First-principles data

strontium aluminum hafnium oxide SrAl₂HfO₆ (space group P4/mmm) by SevenNet-l3i5 (machine-learned potential) => shear modulus (Hill average) 115.2 GPa, Young's modulus (Hill average) 287.0 GPa, elastic constant C11 311.7 GPa, elastic constant C12 146.5 GPa, elastic constant C13 106.2 GPa, elastic constant C33 352.0 GPa
TaAs (space group I41md) by PET-MAD-S 1.6 (machine-learned potential) => shear modulus (Hill average) 92.10 GPa, Young's modulus (Hill average) 229.5 GPa, elastic constant C11 277.7 GPa, elastic constant C12 107.4 GPa, elastic constant C13 96.07 GPa, elastic constant C33 214.7 GPa
AsIn₂P (space group P3m1) by GFN1-xTB (tight binding) => shear modulus (Hill average) 18.48 GPa, Young's modulus (Hill average) 50.28 GPa, elastic constant C11 88.43 GPa, elastic constant C12 47.88 GPa, elastic constant C13 42.61 GPa, elastic constant C33 96.14 GPa
GeNiSiTi (space group Pm) by PET-OMat-S (machine-learned potential) => shear modulus (Hill average) 51.85 GPa, Young's modulus (Hill average) 136.8 GPa
N₂SiZn (space group R3m) by PET-MAD-S 1.6 (machine-learned potential) => shear modulus (Hill average) 98.29 GPa, Young's modulus (Hill average) 250.7 GPa, elastic constant C11 347.9 GPa, elastic constant C12 112.5 GPa, elastic constant C13 95.45 GPa, elastic constant C33 369.6 GPa
Cd2SeTe (space group P3m1) by r²SCAN => shear modulus (Hill average) 14.11 GPa, Young's modulus (Hill average) 38.30 GPa, elastic constant C11 65.09 GPa, elastic constant C12 37.63 GPa, elastic constant C13 30.83 GPa
L12 Co₃Ta (space group Pm3̄m) by PET-OMat-S (machine-learned potential) => shear modulus (Hill average) 119.8 GPa, Young's modulus (Hill average) 305.3 GPa, elastic constant C11 324.0 GPa, elastic constant C12 176.2 GPa, elastic constant C44 165.6 GPa, Poisson's ratio (Hill average) 0.274
CSi₇ (space group P4̄m2) by GGA-PBE (remark: doubtful: the k-mesh, or the interpolation on it, may be too coarse) => shear modulus (Hill average) 55.44 GPa, Young's modulus (Hill average) 140.6 GPa, elastic constant C11 149.5 GPa, elastic constant C12 85.16 GPa, Poisson's ratio (Hill average) 0.268, Vickers hardness (empirical estimate) 8.371 GPa